Simulation summary

Crystal  Symmetry  Case  Functional  net atomic charge of Cu from Bader analysis, defect charge state +2 [e]  net atomic charge of Cu from Bader analysis, defect charge state -2 [e]  net atomic charge of Cu from Bader analysis, defect charge state -3 [e]
cristobalite-like GeSe2  I-42d  substitutional copper impurity at the germanium site  r²SCAN+rVV10  0.53  0.51  0.40